Simulation summary

We ran LDA on monoclinic (P21/c) ZrO2 with Mg on 3.12% of the cation sites and Mo on 3.12% of the cation sites (stress-free, one quasi-random Zr30MgMoO64 cell) (remark: not checked against measurements) and found that its mean electronic dielectric constant is 5.41.
When an O atom (bonded to 3 In; 3.96 Å from the defect) at interstitial H (charge -1; as a hydroxyl; nearest metals In at 2.3 Å, In at 2.6 Å, In at 2.7 Å, In at 2.8 Å and In at 3.0 Å) in non-crystalline In2O3 is calculated with HSE06 on r²SCAN geometries (remark: such values missed their lab check; a learned potential made the glass; it may ionize in a larger cell; metals trap two of the electrons, and in HSE06 such forms are almost never as stable as charge +1; includes a lasting rearrangement of the glass), the ¹⁷O quadrupolar coupling constant C_Q is -3.47 MHz.
We ran r2SCAN on a Ga atom (bonded to 4 O; 3.69 Å from the defect) at an O vacancy (charge +2; the missing O was bonded to 4 In; nearest metals In at 2.1 Å, In at 2.2 Å, In at 2.5 Å, In at 2.7 Å and Ga at 3.7 Å) in amorphous In-Ga oxide (In:Ga = 1:1) (remark: not checked against measurements; a learned potential made the glass; without the cell's charged background, about 0.2 eV higher per unit of positive charge; with the core hole its sign may differ) and found that its Ga 1s binding energy shift in the initial-state approximation, relative to the Ga mean in the pristine film is 0.10 eV and its Ga 1s binding energy shift without final-state effects, relative to the same atom in the absence of the defect is -0.09 eV.
When the O2/TiSi2(021) adsorption system (C49 phase, Si outermost layer, axes ordered a < c < b) is calculated with rev-vdW-DF2 (remark: this method missed its lab check on binding energies; some starts fell apart, so it may be short-lived), the harmonic-oscillator adsorption free energy at 10 Pa, 200 °C is -1.60 eV, the harmonic-oscillator adsorption free energy at 10 Pa, 300 °C is -1.36 eV and the harmonic-oscillator adsorption free energy at 10 Pa, 400 °C is -1.12 eV.
We ran HSE06 on Rh on Si's site in α-Si3N4 (space group P31c) (on the 6c site with 4 N neighbours at a mean 1.74 Å) (remark: less sure for a partly filled d or f shell; an unsure finite-size correction; the carriers may be the host's own; a charge may not be stable; the host's gap may be too narrow) and found that its (4-/5-) transition level above the valence band is 5.66 eV and its (4-/5-) transition level below the conduction band is 0.48 eV.
We ran r²SCAN+rVV10 on a free-standing (100) slab of tetragonal (P42/nmc) HfO2 with 8 cation layers ((a, b, c) = (3.6, 3.6, 5.2) Å for indexing, bare slab in a (1 × 2) simulation cell) (remark: not checked against measurements; it may have no barrier to the lower form; only metastable; the k-mesh can miss a band edge) and found that its EEA from the bulk CB edge on the high-vacuum-level side of the film is 2.09 eV and its depth of the bulk conduction band minimum below vacuum on the lower-vacuum-level side is 1.62 eV.
When the reaction H2S(g) → SH* + H* (dissociative adsorption) at the two atoms of one dimer (bare Si and bare Si) on Si(001)-(2×1):H surface, apart from the reacting sites (slab model with a 2.36 nm² lateral cell) is calculated with rev-vdW-DF2//r²SCAN+rVV10 (remark: r2SCAN+rVV10 missed its lab check on barriers), the Ea from the adsorbed state is 0.06 eV, the saddle-point energy relative to the separated reactants is -0.62 eV and the reverse barrier relative to an intermediate state is 1.91 eV.
When an O atom (bonded to 2 In, 1 Ga and 1 Zn; 2.83 Å from the defect) at an O vacancy (charge 0; the missing O was bonded to 1 In, 2 Ga and 1 Zn; nearest metals Zn at 1.7 Å, Ga at 1.8 Å, Ga at 1.9 Å, In at 2.5 Å and Zn at 3.7 Å) in a-InGaZnO4 (low density, 5.24 g/cc) is calculated with r2SCAN (remark: such values missed their lab check; a learned potential made the glass), the ¹⁷O quadrupolar coupling constant C_Q is 3.81 MHz and the quadrupolar asymmetry parameter ηQ is 0.36.
We ran detailed balance with unit sticking on rev-vdW-DF2 on Al(CH2CHCH2)(N(CH3)2)2 on the Al/Ir-terminated IrAl(110) surface (remark: this method missed its lab check on binding energies) and found that its log10 k_des(200 °C) in s⁻¹ is -15.4, its log10 k_des(300 °C) in s⁻¹ is -8.9 and its log10 k_des(400 °C) in s⁻¹ is -4.4.
When gaseous Pt(dmap)2 (dmap: 1-dimethylamino-2-propoxo) is calculated with PBE0-D3(BJ), the dipole moment is 0.53 D, the E_HOMO is -4.74 eV, the calculated ΔE_HOMO-LUMO is 4.51 eV, the E_ZPE is 912.3 kJ/mol, the standard entropy S° at 298 K is 550 J/(mol K) and the harmonic frequency of the strongest IR band is 3028 cm⁻¹.
When the oxygen vacancy near the interface of nitridation-treated SiO2 on the polar surfaces of 4H-SiC (in a-SiO2 at a distance of 3.0 Å from interface 1, where the 4H-SiC (0001) Si face meets nitrided SiO2, position coordinated to 2 Si) is calculated with HSE06 (remark: one site in one model; shallow levels aren't counted; a lower state of another sort isn't counted), the thermodynamically stable charge state with EF at the 4H-SiC valence band maximum is 2 e and the stable charge q for a Fermi energy at the 4H-SiC conduction-band edge is 0.00 e.
When O_P in zinc-blende BP (space group F-43m) (neutral charge state with 1 unpaired electron) is calculated with HSE06 (remark: from a small supercell, whose images affect the defect strongly), the on-site IFC of O (softest axis) is 9.5 eV/Å², the on-site force constant of O along the intermediate principal axis is 16.5 eV/Å² and the largest eigenvalue of the on-site force-constant matrix of O is 16.5 eV/Å².
When the reaction MoCp2* → Mo(cyclo[CCHCHCHCH])(Cp)* + H* on Si-terminated tetragonal MoSi2(112) is calculated with optB88-vdW//rev-vdW-DF2 (remark: this method puts whole depositions too far uphill), the reaction energy relative to isolated adsorbed species, without coadsorbate interactions is -0.89 eV.
When a Zn atom (with a share of the trapped electrons; neighbours O at 1.91, 2.02 and 2.07 Å; nearest metal Zn at 2.58 Å; 1.79 Å from the defect) at an O vacancy (charge 0; the missing O was bonded to 1 In and 3 Zn; nearest metals Zn at 1.7 Å, Zn at 1.8 Å, Zn at 2.1 Å, In at 2.2 Å and Zn at 2.9 Å) in amorphous indium zinc oxide with an atomic In:Zn ratio of 1:5 is calculated with r2SCAN (remark: a learned potential made the glass; it may ionize in a larger cell), the defect-induced increase in the s-electron population of the atom's sphere is 0.05.
We ran r²SCAN+rVV10 on the reaction O-H* + Ru(chd)(CO)3 → O-Ru(CO)3(chd·H)* (Ru(chd)(CO)3 = tricarbonyl(1,3-cyclohexadiene)ruthenium) at a full inhibitor layer of trimethoxy(propyl)silane (bound by Si(nPr)(OMe)3 + H* → SiC5H13O2* + CH4O; 2.8 per nm²) on non-crystalline SiO2 with 4.1 surface OH groups per square nanometer (1.45 nm² of surface per supercell) (remark: not checked against measurements; from a constrained structure, not a true saddle; one patch of a glass that a learned potential made; the slab has a lower form) and found that its ETS − E(separated reactants) is 5.14 eV, its activation barrier relative to the adsorbed state is 5.75 eV and its ΔETS, inhibited minus uninhibited surface, each at its best site is 5.23 eV.
When antipolar orthorhombic (Pbca) Hf0.5Zr0.5O2 with Al on 6.25% of the cation sites and compensating vacancies on 1.56% of the O sites (clamped to the polar phase's (001) plane at +3% biaxial strain, in its own lowest orientation, one quasi-random Hf15Zr15Al2O63 cell) is calculated with HSE06 on r²SCAN+rVV10 geometries (remark: not checked against measurements), the total energy referenced to the monoclinic film is 129.8 meV per formula unit.
We ran r²SCAN+rVV10 on the WSi2(110)/w-AlN(0001)/WSi2(110) heterostructure under short-circuit boundary conditions (8 cation planes thick, tetragonal WSi2 strained to fit the film, abrupt single-domain model, at the interface that the polarization points away from) (remark: not checked against measurements; an electrode reconstructed) and found that its areal density of Al(film)–Si(electrode) contacts is 1.3 per nm², its closest Al(film)···Si(electrode) contact is 2.71 angstrom, its average Al–Si contact length (Al in the film, Si in the electrode) is 2.71 angstrom, its areal density of Al(film)–W(electrode) contacts is 6.7 per nm², its closest Al(film)···W(electrode) contact is 3.06 angstrom and its average Al–W contact length (Al in the film, W in the electrode) is 3.19 angstrom.
When the reaction Hf(NEtMe)4 → Hf(NEtMe)3* + NEtMe* (Hf(NEtMe)4 = tetrakis(ethylmethylamido)hafnium) at a full inhibitor layer of ethanol (bound by EtOH → C2H5O* + ½ H2; 5.7 per nm²), less one molecule per cell, on bare ruthenium(0001) (1.57 nm² of surface per supercell) is calculated with optB88-vdW//r²SCAN+rVV10 (remark: not checked against measurements; a product has no bond to the surface, and might desorb; includes a rearrangement of the surface; the inhibitors move aside, over an unknown barrier), the E(adsorbed products) − E(separated reactants) is -1.37 eV.
When SiMe3(NHSiMe3) adsorbed on bare AlN(10-10) (coverage 0.59 per nm², reacted: split into Si2C5H16N (on Al and N) and CH3 (on Al), 1 Si-C bond opened) is calculated with RPBE-D3//r²SCAN+rVV10 (remark: not checked against measurements; other products may be lower), the E_ads for reactive adsorption from the gas phase (negative if exothermic) is -3.48 eV.
We ran one-shot HSE06 on r²SCAN+rVV10 orbitals and geometries on a freestanding (011)-oriented ZrO2 thin film 8 cation layers thick, cut from the ferroelectric orthorhombic Pca2_1 phase (polarization along c, 2 OH⁻ adsorbed on the positive surface and 2 H⁺ on the negative surface per 38 Å² cell) (remark: not checked against measurements) and found that its parent-crystal ΔE vs. bulk monoclinic (P21/c) is 62.4 meV per cation.
When polar orthorhombic ZrO2 (space group Pca2_1) with 12.5% of the cations replaced by Ga and 6.25% of the anions replaced by F (zero stress, one Zr28Ga4O60F4 special quasirandom structure (SQS)) is calculated with PBEsol (remark: not checked against measurements; uncertain, as one strain is very soft), the VRH bulk modulus is 179 GPa and the isotropic aggregate shear modulus, (GV + GR)/2 is 78 GPa.
When the reaction CH2C* → CH2* + C* on Hf/N-terminated HfN(100) is calculated with r²SCAN+rVV10//rev-vdW-DF2 (remark: the same calculation in rev-vdW-DF2 missed its lab check; the program warned about an electronic state; the barrier may be too low, as DFT didn't follow the whole path), the Ea from the adsorbed reactant is 1.54 eV.
When Si0.5Ge0.5(100)-(2×1), with one H on each dimer atom, after replacing 3.3 H per nm² by I (1.23 nm² cell) is calculated with rev-vdW-DF2//r²SCAN+rVV10 (remark: one random arrangement of the alloy; r2SCAN+rVV10 missed its lab check on level shifts), the change in vacuum level on surface modification, aligned to the potential in the slab interior is 0.73 eV.
When a Cl atom (in Cl3Si; bonded to Si; one of 3 alike) of reacted SiCl4 (split into Cl3Si (on As) and Cl (on Ga)) on clean GaAs(110) (adsorbed at a surface density of 0.74 × 10¹⁴ per cm²) is calculated with PBEsol ΔSCF on r²SCAN+rVV10 geometries (remark: not checked against measurements; other products may be lower), the Cl 2p3/2 core-level shift with respect to Si-bound Cl in gaseous SiCl4 is -1.79 eV.
We ran B2GP-PLYP-D3(BJ)//ωB97X-D3(BJ) on the gas-phase dissociative ionization e⁻ + AlH3(SMe2) → AlH3 + Me2S⁺ + 2 e⁻ (remark: not checked against measurements) and found that its 0 K thermochemical threshold energy is 9.41 eV.
When a Zn atom (bonded to 4 O; 3.68 Å from the defect) at interstitial H (charge -1; as H on metal; nearest metals Zn at 1.6 Å, Zn at 2.7 Å, Zn at 2.8 Å, Zn at 3.0 Å and Zn at 3.2 Å) in amorphous gallium zinc oxide with an atomic Ga:Zn ratio of 1:5 is calculated with LAK on r²SCAN geometries (remark: such values missed their lab check; a learned potential made the glass; usually not the lowest form at this charge; includes a lasting rearrangement of the glass), the C_Q(⁶⁷Zn) is 21.3 MHz.
We ran PBE0-D3(BJ)/SMD//B3LYP-D4 with no outer waters on C2H3N3 binding to [In(H2O)6]³⁺ in water (giving [In(C2H3N3)(H2O)5]³⁺ + H2O) (ligand, in any protonation state: 1,2,3-triazole) (remark: the same calculation in ωB97M-V/SMD missed its lab check; the method's mean absolute error on like measurements is 8.8 log units) and found that its binding constant expressed as log10 K at 25 °C is 2.6.
When TiCl4 on GaN(0001) where there are three Cl to every four outermost Ga atoms (molecularly adsorbed at 0.95 per nm²) is calculated with HSE06-D3//r²SCAN+rVV10 (remark: not checked against measurements; the slab has an unscreened polarization field), the Ead (negative values indicate attraction to the surface) is -0.52 eV.
We ran ωB97M-V//ωB97X-D3(BJ) on the reaction TiO⁻(g) → Ti(g) + O⁻(g) (remark: not checked against measurements; unsure, as CCSD(T) disagrees; a ground state's spin is unsure) and found that its 0 K dissociation energy is 6.25 eV.
When [Ni(C2H4N4)(OH)(H2O)4]+ (solvent: water) (octahedral, triplet, ligand bound by 1 ring N, protonated at ring N; ligand, in any protonation state: 3-amino-1,2,4-triazole) is calculated with B3LYP-D4/C-PCM with no outer waters, the nickel–ring nitrogen bond length is 2.062 angstrom, the Ni–OH bond length is 2.005 angstrom, the d_min(Ni–OH2) is 2.134 angstrom and the longest Ni–water bond distance is 2.157 angstrom.
We ran r²SCAN+rVV10 on the etch step *Ti + *Cl → TiCl(g) (the Ti is an adatom, and takes Cl from the terrace) on (0001) surface of titanium carrying 0.8 Cl per nm² on the terrace (periodic surface cell, 1.19 nm² in area) (remark: not checked against measurements; r2SCAN+rVV10's magnetism here may be an artefact; the open-shell product is less sure; the saddle may be that of another motion) and found that its effective activation energy Ea,eff (largest uphill climb from any state to a later one, desorption included) is 4.54 eV.
When an Cu adatom on suspended graphene with a V4 vacancy (a C atom plus its three nearest neighbours) (as adsorbed) is calculated with r²SCAN+rVV10, the QB(Cu) is 0.75 e and the shortest Cu-C distance is 1.85 angstrom.